Calculations on the reaction MoO2(acac)2* + H* → MoO2(acac)* + Hacac* on Mo(110) precovered with 4.6 H per nm² (1.75 nm² cell, Hacac: acetylacetone (enol), acac: acetylacetonate) with r2SCAN+rVV10//rev-vdW-DF2 (remark: the same calculation in rev-vdW-DF2 missed its lab check on clean surfaces' barriers; an adsorbed state may be short-lived; the barrier may be too high, as the path starts above the reactants' lowest state; the barrier may be too low, as DFT didn't follow the whole path; a lower path may have been missed; only an estimate, as no saddle converged) yield an activation energy relative to the separately adsorbed reactants of 2.27 eV.

Calculations on CHC* → C2* + H* on the Al-terminated NiAl(100) surface with RPBE//rev-vdW-DF2 (remark: not checked against measurements) yield a ΔE of reaction with adsorbates at infinite separation of 0.28 eV.

With RPBE on r2SCAN geometries, we obtain for B_i in amorphous Ru46W28N26 (seeded in the largest open-volume sites and relaxed, site-averaged) (remark: not checked against measurements; a learned potential made the glass) a heat of solution relative to bulk B of -0.58 eV.

Calculations on a Zn atom (bonded to 4 O; 3.99 Å from the defect) at an O vacancy (charge 0; the missing O was bonded to 2 Ga and 1 Zn; nearest metals Ga at 1.5 Å, Ga at 1.7 Å, Zn at 2.5 Å, Ga at 3.5 Å and Ga at 3.8 Å) in non-crystalline Ga-Zn oxide of metal composition Ga:Zn = 1:1 with r2SCAN meta-GGA (remark: such values missed their lab check; a learned potential made the glass) yield a ⁶⁷Zn C_Q of 17.3 MHz and an asymmetry parameter η of the electric field gradient tensor of 0.20.

Calculations on vacancy-mediated migration of Sb in hexagonal Ti5Si3 (pentatitanium trisilicide) (P6_3/mcm) (Sb_Ti + V_Ti start, lowest-energy pair with Sb on the Si site, rich limits from the elemental phases or spontaneous vacancy formation, competing phases ignored) with optB86b-vdW on r2SCAN geometries (remark: the same calculation in r2SCAN missed its lab check; an upper bound; diffusion in real samples may be far faster) yield a Q with thermal equilibrium vacancies (Ti-rich limit) of 4.73 eV and a Q with thermal equilibrium vacancies (Si-rich limit) of 3.49 eV.

With LAK on r2SCAN geometries, we obtain for an O atom (neighbours Zn at 2.03 Å (which has 4 O), In at 2.10 Å (5 O), In at 2.11 Å (6 O), In at 2.17 Å (6 O); 3.94 Å from the defect) at an O vacancy with one H 2.7 Å away (charge -1; as H on metal; the missing O was bonded to 1 In and 3 Zn; the metals nearest to the vacant site are Zn at 1.6 Å, Zn at 1.8 Å, In at 2.0 Å, Zn at 2.2 Å and Zn at 3.1 Å) in amorphous In-Ga-Zn-O (In:Ga:Zn = 5:1:6) (remark: such values missed their lab check; a learned potential made the glass; it may ionize in a larger cell; metals trap two of the electrons, and in HSE06 such forms are almost never as stable as charge +1) a C_Q(¹⁷O) of 3.56 MHz and an asymmetry parameter η of the electric field gradient tensor of 0.52.

Calculations on the point defect S_O in alpha-aluminum(III) oxide (charge +1, spin 1/2, about C2 symmetry, nucleus: Al with 5 O at 1.77 to 2.09 Å and 1 S at 2.28 Å, 2.28 Å from the atom with the most spin, mean of 2 alike) with r2SCAN on HSE06 geometries (remark: this charge is never the stable one) yield a ²⁷Al nuclear quadrupole coupling constant (NQCC) of -7.17 MHz and an atomic spin population (Voronoi partitioning) of 0.014 electrons.

With r2SCAN meta-GGA, we obtain for a Ga atom (bonded to 6 O; 2.85 Å from the defect) at interstitial H (charge -1; as H on metal; nearest metals Ga at 1.6 Å, Ga at 1.8 Å, Ga at 2.8 Å, Ga at 2.8 Å and Ga at 3.0 Å) in amorphous Ga2O3 (remark: such values missed their lab check; a learned potential made the glass; usually not the lowest form at this charge; includes a lasting rearrangement of the glass) a quadrupole interaction constant C_Q of the ⁷¹Ga nucleus of 14.1 MHz and an asymmetry parameter η of the electric field gradient tensor of 0.77.

With ωB97X-D3(BJ), we obtain for the gas-phase conversion of HfCl3I to HfCl2I2 via protonolysis by HI with release of HCl a Hf–I internuclear separation for the new bond in the first-listed product of 2.65 Å, a Mayer bond index for the Hf-I bond formed in the first product of 1.23, a net atomic charge of Hf in the first product by Hirshfeld partitioning of 0.52 e, a length of the newly formed H–Cl bond in the second product of 1.28 Å and a Mayer's bond order for the new hydrogen-chlorine bond in the second-listed product of 0.99.

With CCSD(T) with measured sublimation enthalpies and rev-vdW-DF2's formation energy of the solid, we obtain for the reaction Cu(P(CH3)3)Cp(g) + 2 [AlH(CH3)2]2(g) → CuAl(s) + Al(CH3)2Cp(g) + 2 Al(CH3)3(g) + P(CH3)3(g) + 2 H2(g) a reaction enthalpy at 298 K of 0.82 eV.

Calculations on a bilayer of α-In2Se3-type Ga2Te3 (fourfold side down) on α-In2Se3-type Ga2Te3 (fourfold side up) in AcBbA CbBaC stacking (sites labeled bottom to top, uppercase for anions and lowercase for cations) with optB86b-vdW (remark: not checked against measurements; rough, as the gap is nearly or fully closed; a layer's own planes slip at some shifts, so it may keep its form only by symmetry) yield a valence band maximum with respect to the top-surface vacuum level of -5.219 eV and an E_CBM − E_vac (top side) of -5.154 eV.

Calculations on the F_O-Zr_Y complex in cubic yttrium sesquioxide (Ia-3) (charge +1, spin 1/2, on the Y site with 6 O at a mean 2.28 Å, about C1 symmetry, nucleus: O with 4 Y at 2.24 to 2.32 Å, 3.9 Å from the atom with the most spin) with HSE06 hybrid DFT yield a site-projected net spin of p character (PAW sphere) of 0.008 electrons.

Calculations on the cleavage of the Y–O bond of the yttrium silicate cluster model Y(OH)2(H2O)-OSi(OH)3 by HF2⁻ in water (3 additional explicit water molecules, 1 M etchant, pathway in which the metal first binds the incoming group) with ωB97M-V/SMD//B3LYP-D4 (remark: this method missed its lab check; the metal has fewer neighbors than in many solids, so may react far more easily than its film; the metal may hold too few waters; ωB97M-V's barriers on metals are below measured ones; forms with a further bridge, which can be much lower, were left out) yield a Gibbs free energy of activation ΔG‡ at 25 °C for the greatest climb from the reactants or any previously reached minimum of 33.4 kJ/mol and a log10 of the Eyring rate constant per bond (s⁻¹) at 25 °C and 1 M etchant of 6.9.

Calculations on the reaction Si-O + H2 → Si-H + H-O of one molecule with one Si-O bond in low-density non-crystalline SiO2 (after reaction at a typical 1.61 Å bond between the Si under attack (4 O neighbors) and the leaving O (2 Si neighbors, bond angle 146°)) with r2SCAN+rVV10 (remark: the glass is a bond-switching model; the attacked bond doesn't fully break) yield a QTAIM charge of the attacked Si center of 3.14 e, an AIM charge on the departing oxygen atom of -1.48 e, a Bader effective charge of the attacking H atom from the molecule of -0.66 e and a Bader effective charge of the H atom that undergoes transfer of 0.67 e.

With r2SCAN + harmonic transition-state theory, we obtain for diffusion of interstitial Cl in cubic HfN (hafnium(III) nitride) (Fm-3m) (stable configuration: substitutional Cl on the N sublattice plus the ejected N atom) (remark: not checked against measurements; the small cell strains the interstitial, raising its energy; the small cell strains the saddle, raising its energy; most of the impurity would be trapped at vacancies, so a measured diffusivity would be lower) a log10 of the diffusion coefficient in m²/s at 100 °C of -34.5, a log10 of the diffusion coefficient in m²/s at 400 °C of -22.3, a log10 of the diffusion coefficient in m²/s at 800 °C of -16.7, an activation energy for diffusion from the Arrhenius slope at 400 °C of 2.03 eV and a log₁₀ of the diffusivity prefactor in m²/s at 400 °C of -7.2.

With r2SCAN meta-GGA, we obtain for an O atom (bonded to 1 In and 2 Ga; 3.82 Å from the defect) at two interstitial H from a split H2 (charge 0; as one H on metal and a hydroxyl; the metals nearest to either H are Zn at 1.7 Å, Zn at 1.7 Å, Zn at 2.3 Å, Ga at 2.4 Å and Ga at 2.6 Å) in amorphous InGaZnO4 of low density (5.53 g/cm³) (remark: such values missed their lab check; a learned potential made the glass) a C_Q(¹⁷O) of 5.47 MHz and an asymmetry parameter η of the electric field gradient tensor of 0.54.

With RPBE//r2SCAN+rVV10, we obtain for the etch step (*Si)2SiI2 → the surface without it + SiI2(g) (SiI2 leaving; once the site has reacted with 1 HI) on Si(111) with a monolayer of H (one on each outermost Si atom) (computational cell spanning 1.15 nm² in the surface plane) (remark: not checked against measurements; the product is barely a minimum) a ΔE to the adsorbed products, before desorption of 1.78 eV.

Calculations on an unsupported 6-cation-layer ZrO2 (-111) slab cleaved from the monoclinic P21/c phase (bare, defects per 44 Å²: 2 Sm on Zr and 1 V_O, dopant position: middle layers) with PBEsol on r2SCAN+rVV10 geometries (remark: not checked against measurements) yield a ΔE_sol for host + bixbyite Sm2O3 → Sm-doped host + monoclinic ZrO2 of 0.678 eV per Sm and a magnitude of the doping-induced change in the vacuum-level step of 0.46 eV.

Calculations on an O atom (bonded to 3 Al at 1.76 to 2.01 Å; 3.5 Å from the defect's centre; 3.5 Å into the amorphous Al2O3 from the electrode's outer plane) at La on Al's site (2.4 Å into the amorphous Al2O3 from the electrode's outer plane) in a stack of amorphous Al2O3 between Mo(110) electrodes with 6.2 more O per nm² with LAK ΔSCF on r2SCAN geometries (remark: atoms' shifts narrowly missed their lab check; one small model of the interface; the stack has a lower, rebuilt form; the shift's zero is unsure by a few tenths of an eV) yield an O 1s core-level shift relative to the mean binding energy 3 to 5.5 Å from the metal in defect-free amorphous Al2O3 of -0.05 eV.

With TASK on r2SCAN+rVV10 geometries, we obtain for a ferroelectric o-phase (Pca21) ZrO2 (001) layer between two grounded Mo (110) contacts (8 cation planes thick, bcc Mo strained to fit the film, abrupt single-domain model, polarization counted from cubic fluorite, with 1 O added for each outermost cation at its top interface, polarized toward the top interface) (remark: not checked against measurements) an n-type Schottky barrier shift at the top interface with respect to the stoichiometric case of 0.03 eV.

Calculations on Ru(acac)3* → Ru(CH3C(O)CHC(CH2)O)(acac)2* + H* on Ru(10-15) with 8.9 H nm⁻² preadsorbed (1.69 nm² cell, acac: acetylacetonate) with harmonic transition-state theory on r2SCAN+rVV10//rev-vdW-DF2 (remark: the same calculation in rev-vdW-DF2 missed its lab check on clean surfaces' barriers; may be too fast, as any rise to the separated fragments isn't counted) yield a log10 kf(200 °C) in s⁻¹ of 12.4, a log10 kf(300 °C) in s⁻¹ of 12.4, a log10 kf(400 °C) in s⁻¹ of 12.5 and a log10(sr) at 300 °C, with sr the reactive sticking coefficient without blocking by the layer of 0.0.

With RPBE//rev-vdW-DF2, we obtain for HCOOH adsorbed on the (111) face of iridium with an existing adlayer of 1.2 EtCp/nm² (1.61 nm² of surface per periodic cell) (remark: the same calculation in rev-vdW-DF2 missed its lab check on clean surfaces) a ΔE_ads (negative for stable adsorption) of 0.18 eV.

With r2SCAN+rVV10, we obtain for the reaction F* + H* → HF(g) (recombinative desorption) at the two atoms of one dimer (Ge-F and Sn-H) on otherwise Cl-covered Ge(001)-2×1 (2.56 nm² cell) a ZPVE correction to the activation barrier of -0.07 eV and a difference in zero-point energy between the separated products and the reactant state (products minus reactant) of 0.01 eV.

Calculations on F-decorated O vacancy near the interface of amorphous Al2O3 on amorphous SiO2 (2.6 Å deep in a-Al2O3, measured from interface 1) with HISS (remark: one site in one model; shallow levels aren't counted; includes a wider rearrangement of the stack) yield an equilibrium charge state for EF = E_VBM of a-Al2O3 of 1 e and a charge state of lowest formation energy at the conduction band minimum of amorphous Al2O3 of -1 e.